DFT results

When Zn/Hf co-substituted wurtzite AlN with cation-site fractions of 16.7% Zn and 16.7% Hf ((0001)-oriented film at -1% biaxial strain, single Al<sub>32</sub>Zn<sub>8</sub>Hf<sub>8</sub>N<sub>48</sub> special quasirandom structure, monodomain) is calculated with r²SCAN (remark: not checked against measurements), the elastic constant C11 is 330 GPa, the elastic constant C12 is 149 GPa, the elastic constant C13 is 123 GPa, the elastic constant C33 is 289 GPa and the elastic constant C44 is 90 GPa. We ran transition-state theory on r²SCAN+rVV10 on Hf(NO3)4 adsorbed on a full inhibitor layer of butanethiol (bound by BuSH → C4H9* + S* + ½ H2; 2.7 per nm²) on bare W(110) (1.48 nm² cell, gas at 10 Pa) (remark: not checked against measurements; the adsorbed precursor is ionized, so this holds only at about one per cell; with estimated vibrations) and found that its log10 of the equilibrium fractional coverage by the intact molecule, ignoring reactions (250 °C) is -5.1. When the C<sub>O</sub> defect in magnesia (MgO) (defect charge -2, conc. 1E20 cm-3, temp. 300 K, relaxation-time approx., w/o free-carrier scattering) is calculated with PBEsol (partly with r²SCAN force constants) + T-matrix and Boltzmann transport (remark: the same calculation in r2SCAN missed its lab check on dopants that give free carriers; the defect's scattering is probably a little low), the phonon frequency (below which 50% of the heat is carried) is 5.8 THz and the phonon mean free path (below which 50% of the heat is carried) is 40 nm. When a parallel-plate capacitor of wurtzite-type GaN(0001) with both Ni(111) plates grounded (8 cation layers, fcc nickel pseudomorphic to the film, single ferroelectric domain, abrupt junctions) is calculated with LDA on r²SCAN+rVV10 geometries (remark: not checked against measurements), the out-of-plane electric field in the film (negative if it opposes the polarization) is 2.5 MV/cm. When an unsaturated Ge bond with Ge_2Si back-bonds near the SiO<sub>2</sub>/Si<sub>0.25</sub>Ge<sub>0.75</sub>(001) interface, Si<sub>0.25</sub>Ge<sub>0.75</sub> being strain-free (0.5 angstroms inside the Si<sub>0.25</sub>Ge<sub>0.75</sub> from interface 2) is calculated with HSE (remark: one site in one model; this method failed its lab check on Si and SiC), the vertical level above valence band of Si0.25Ge0.75 (charge 0 to -1) is 0.85 eV, the relaxation energy after the vertical transition (charge 0 to -1) is 0.51 eV, the vertical level above valence band of Si0.25Ge0.75 (charge -1 to 0) is -0.15 eV, the relaxation energy after the vertical transition (charge -1 to 0) is 0.48 eV and the mass-weighted displacement ΔQ between the charge states (0/-1) is 4.5 amu^½ Å. When an O atom (bonded to 3 In; 2.79 Å from the defect) at an O vacancy holding two H (charge +2; as one H on metal and a hydroxyl; the missing O was bonded to 2 In, 1 Ga and 1 Zn; nearest metals Ga at 1.7 Å, Zn at 2.2 Å, In at 2.3 Å, In at 2.3 Å and In at 3.7 Å) in amorphous InGaZnO4 (cooled at 270 K/ps) is calculated with LAK on r²SCAN geometries (remark: such values missed their lab check; a learned potential made the glass), the quadrupole coupling C_Q of ¹⁷O is -3.79 MHz. When the gas-phase protolysis Ru(EtCp)(dmpd) + N2H4 → Ru(NH2NH)(dmpd) + EtCpH (EtCpH: 1-ethylcyclopentadiene, dmpd: 2,4-dimethylpentadienyl) is calculated with r²SCAN-D4//ωB97X-D3(BJ) (remark: the same calculation in ωB97M-V missed its lab check on activation energies; the saddle lies below the separated products; part of the path wasn't followed, so the barrier may be higher), the activation enthalpy at 298 K (from separated reactants, singlet path) is 113.9 kJ/mol. When the F<sub>i</sub> defect in ScAl [Pm-3m] (most favorable position, F surrounded by 2 Al and 4 Sc atoms) is calculated with r²SCAN, the Bader charge of F is -1.04 e and the Bader volume of F is 10.9 Å³. When Cu<sub>Zn</sub>–H<sub>i</sub> in zinc(II) oxide (ZnO) (charge 0, Cs symmetry, local vibrational mode: the 3rd highest of 4, a bend or wag of H across its bond to O) is calculated with HSE06 at r²SCAN's lattice, the harmonic wavenumber is 779 cm-1. When gold (Au) [Fm-3m] (tensile axis ∥ [110], all other σ<sub>ij</sub> = 0) is calculated with r²SCAN, the volume change (at 1% tensile strain) is 0.1 %, the volume change (at 2.5% tensile strain) is 0.3 %, the volume change (at 3.1% tensile strain) is 0.3 %, the volume change (at 3.8% tensile strain) is 0.4 %, the volume change (at 4.3% tensile strain) is 0.4 % and the volume change (at 5% tensile strain) is 0.4 %. When Zn/Hf co-substituted wurtzite GaN with cation-site fractions of 4.17% Zn and 4.17% Hf (zero pressure, single Ga<sub>44</sub>Zn<sub>2</sub>Hf<sub>2</sub>N<sub>48</sub> SQS realization, uniform (no nucleation or domain walls) switching through the layered hexagonal structure) is calculated with r²SCAN+rVV10 (remark: this method missed its lab check; real films switch at far lower fields), the intrinsic coercive field from the path's steepest slope (forward) is 36.4 MV/cm and the intrinsic coercive field from the path's steepest slope (backward) is 35.5 MV/cm. When a free-standing 0.72 nm thick (0001) film of TaN [P-6m2] (5 atomic layers, both faces Ta-terminated, with 6.7 N atoms/nm² adsorbed in an ordered layer on the top face, 300 K, current along [11-20]) is calculated with PBEsol on rescaled r²SCAN geometries (remark: not checked against measurements), the ballistic conductance per width (Fermi level shifted by -0.2 eV) is 8.29 G₀/nm, the ballistic conductance per width (Fermi level shifted by -0.1 eV) is 8.15 G₀/nm, the ballistic conductance per width (Fermi level shifted by +0.1 eV) is 7.01 G₀/nm and the ballistic conductance per width (Fermi level shifted by +0.2 eV) is 6.94 G₀/nm. When the reaction Si-H* + MoO2Cl2 → Si-Cl* + MoHO2Cl at a full inhibitor layer of butylphosphonic acid (bound by BuPO3H2 + H* → PC4H10O3* + H2; 5.1 per nm²), less one molecule per cell, on Si(100)-(2×1), with one H on each dimer atom (1.18 nm² cell) is calculated with HSE06-D3(BJ)//r²SCAN+rVV10 (remark: not checked against measurements; from a constrained structure, not a true saddle), the transition-state energy (relative to the separated reactants) is 0.44 eV, the activation barrier (from the adsorbed state) is 1.41 eV and the shift of the transition-state energy by the inhibitor (inhibited less uninhibited surface, each at its best site) is 0.13 eV. We ran PW6B95-D3(BJ)//ωB97X-D3(BJ) on the gas-phase reaction NH3 + cyclo[OSiH2OSiH2OSiH2OSiH2] → NH2SiH2OSiH2OSiH2OSiH2OH (second reactant: a molecular model of a siloxane ring of four Si; surface modeled: silica) (remark: not checked against measurements) and found that its reaction enthalpy at 298 K is 37.9 kJ/mol. When B33 HfNi (after r2SCAN structural relaxation, unit cell with a < c < b) is calculated with LAK, the ballistic conductance per area (across the (111) plane) is 0.578 ×10¹⁵ S/m². When an O atom (bonded to 2 In and 1 Ga; 3.05 Å from the defect) at interstitial H (charge -1; as H on metal; nearest metals In at 1.7 Å, In at 3.1 Å, In at 3.3 Å, Ga at 3.6 Å and Zn at 3.7 Å) in amorphous oxide with a metal composition of In:Ga:Zn = 3:1:2 is calculated with r²SCAN (remark: such values missed their lab check; a learned potential made the glass; usually not the lowest form at this charge), the quadrupole coupling C_Q of ¹⁷O is 5.21 MHz and the field-gradient asymmetry η is 0.53. When an atomic O adsorbate on the (0001)-oriented surface of ruthenium metal (Ru) [P6<sub>3</sub>/mmc] (O adsorption at the close-packed B ledge (triangular riser), binding to 1 Ru in its edge row, 2 at its foot and 1 in the terrace, line density 1/(8.1 Å), unreconstructed (01-19) vicinal face, terraces of mean width 10.5 Å bounded alternately by A and B ledges) is calculated with GGA-PBEsol, the height above the unrelaxed step edge is -0.65 Å, the offset from the unrelaxed step edge towards the lower terrace is 1.76 Å and the shortest O-Ru distance is 2.04 Å. When O<sub>N</sub>–Vac<sub>Si</sub> in sinoite (disilicon dinitride oxide) (charge -3, C1 symmetry, atom: the defect's O, with 2 Si as neighbours) is calculated with r²SCAN, the on-site force constant (stiffest axis, with all other atoms held) is 65.1 eV/Å², the on-site force constant (middle axis, with all other atoms held) is 8.02 eV/Å² and the on-site force constant (softest axis, with all other atoms held) is 4.99 eV/Å². We ran harmonic transition-state theory on r²SCAN+rVV10//rev-vdW-DF2 on the reaction SiHCl* → SiCl* + H* on Mo(110) (remark: the same calculation in rev-vdW-DF2 missed its lab check on barriers) and found that its log10 of the forward rate constant in s⁻¹ (200 °C) is 11.6, its log10 of the forward rate constant in s⁻¹ (300 °C) is 11.8, its log10 of the forward rate constant in s⁻¹ (400 °C) is 12.0 and its log10 of the backward rate constant in s⁻¹ (300 °C, per site at unit coverages) is 7.6. We ran rev-vdW-DF2 on cyclo-C(CC)CCHCHCH adsorbed on the Al/Ni-terminated NiAl(110) surface (remark: this method missed its lab check) and found that its formation energy (against CH4(g) and H2(g)) is 9.61 eV. We ran r²SCAN on an O atom (bonded to 2 In and 2 Zn; 3.30 Å from the defect) at an O vacancy (charge +2; the missing O was bonded to 2 In and 2 Zn; nearest metals Zn at 2.3 Å, In at 2.5 Å, Zn at 2.6 Å, In at 3.1 Å and In at 3.3 Å) in amorphous In-Ga-Zn oxide (In:Ga:Zn = 4:2:3) (remark: not checked against measurements; a learned potential made the glass; without the cell's charged background, about 0.2 eV higher per unit of positive charge; with the core hole its sign may differ) and found that its initial-state O 1s binding-energy shift (relative to its element's mean in the defect-free film) is 0.19 eV and its initial-state O 1s binding-energy shift (relative to the same atom without the defect) is 0.25 eV. When the gas-phase reaction TiCp2Cl2 + HF → TiCp2FCl + HCl is calculated with transition-state theory on ωB97M-V//PBE0-D3(BJ) (remark: not checked against measurements; the barrier from the reactants' complex may be much higher), the log10 of the rate per molecule in s⁻¹ under 100 Pa of the co-reactant (200 °C) is -2.6, the log10 of the rate per molecule in s⁻¹ under 100 Pa of the co-reactant (300 °C) is -1.7 and the log10 of the rate per molecule in s⁻¹ under 100 Pa of the co-reactant (400 °C) is -1.0. We ran detailed balance with unit sticking on optB88-vdW//rev-vdW-DF2 on CH<sub>3</sub>CH(CH<sub>3</sub>)CH(CH<sub>3</sub>)CH<sub>3</sub> adsorbed on Ru/Si-terminated CsCl-type RuSi(110) (remark: the same calculation in rev-vdW-DF2 missed its lab check on binding energies) and found that its log10 of the desorption rate constant in s⁻¹ (200 °C) is 9.3, its log10 of the desorption rate constant in s⁻¹ (300 °C) is 10.5 and its log10 of the desorption rate constant in s⁻¹ (400 °C) is 11.3. When F<sub>O</sub>–H<sub>i</sub> in m-hafnium dioxide (O site, CN = 4 (Hf), d<sub>avg</sub> = 2.20 Å, M = 1 μB (q = -1), 0 μB (q = -2), metastable at q = -1) is calculated with DD-r²SCAN (remark: it has rearranged away from the named sites; one charge is never the lowest (negative U); the host also self-traps holes; such values missed their lab check), the vertical emission energy if radiative (hole capture at charge -2) is 4.78 eV. When a shorted capacitor of wurtzite Al0.67Sc0.33N (0001) between Pt(111) electrodes (8 cation planes thick, ordered alloy with zigzag chains of the rarer cation, fcc Pt strained to fit the film, single domain, with 1 N added for each outermost cation at its top interface, polarized toward the top interface, planes counted from the interface that the polarization points away from) is calculated with r²SCAN+rVV10 (remark: not checked against measurements), the density of states at the Fermi level in cation plane 7 is 0.0011 per eV per cation and the density of states at the Fermi level in cation plane 8 is 0.010 per eV per cation. We ran BEEF-vdW on rev-vdW-DF2 geometries on an ordered monolayer of the phosphonic acid C6H2F5O3P (R-PO(OH)2 → RPO3H* + H*, R = pentafluorophenyl, H* on a surface anion) on bare Cu<sub>2</sub>O(111) surface (molecules packed at 3.23 per nm², 2 to a cell) (remark: not checked against measurements; a non-stoichiometric surface may be more stable; includes a rearrangement of the surface) and found that its reaction energy per molecule (from the uncoated surface and the gas, negative if favourable) is -2.43 eV. We ran scalar-relativistic MP2 on an isolated pair of neutral Ge and Br atoms (lowest electronic state found, head-on collision, by centre-of-mass energy) (remark: not checked against measurements) and found that its distance of closest approach (at 1000 eV) is 0.603 Å. When a rutile (001) TiO<sub>2</sub>/SnO<sub>2</sub> SL (1/1 cation-layer stacking, stress-free) is calculated with r²SCAN+rVV10 (remark: not checked against measurements), the energy relative to 0.5 rutile TiO2 + 0.5 rutile SnO2 is 53.4 meV per formula unit. We ran GGA-PBEsol on an Mn cluster (n = 3) deposited on α-cristobalite SiO<sub>2</sub>(101) with 4.9 Q³ (single) silanols per nm² (unreacted adsorbed state) (remark: the same calculation in r2SCAN+rVV10 missed its lab check; rests on an intact structure that is metastable against reacting with the surface) and found that its energy of the heaped or upright form less the flat-lying form is -0.37 eV. When gaseous InCl3(NHMe2) (name: trichloro(dimethylamine)indium) is calculated with binary-encounter-Bethe (BEB) theory on Hartree-Fock orbitals with an ωB97M-V threshold (remark: not checked against measurements), the total electron-impact ionization cross section at 100 eV is 19.8 Å², the total electron-impact ionization cross section at 200 eV is 15.8 Å², the total electron-impact ionization cross section at 500 eV is 9.40 Å² and the total electron-impact ionization cross section at 1000 eV is 5.74 Å². We ran PBE0-D3(BJ)//ωB97X-D3(BJ) on the gas-phase ion-pair formation e⁻ + GaMe2(SiH3) → GaMe2⁺ + SiH3⁻ + e⁻ (remark: not checked against measurements) and found that its thermochemical threshold energy at 0 K is 7.48 eV. When an O atom (in Cl2HHfO; bonded to H and Hf; accepting an H bond from O) of the adsorbed product of the step O-HfCl3* + H2O → O-HfCl2(OH)* + HCl (earlier: HfCl4 binds at O-H and loses Cl as HCl) on amorphous Ta<sub>2</sub>O<sub>5</sub> with a surface OH density of 4.7 nm⁻² (adsorption density 0.79 nm⁻²) is calculated with r²SCAN ΔSCF on r²SCAN+rVV10 geometries (remark: its lab check passed, but had no case like this; one small patch, and a learned potential made the glass; the surface is metastable, as it has a lower form; the product may have lower forms), the core-level O 1s binding energy (from the vacuum level of the adsorbate-free surface, calibrated to one measured line) is 536.16 eV, the core-level O 1s binding-energy shift (relative to the substrate's own line) is 0.92 eV, the initial-state part of the O 1s shift (relative to the substrate's own line) is -0.40 eV and the final-state (screening) part of the O 1s shift (relative to the substrate's own line) is 1.32 eV.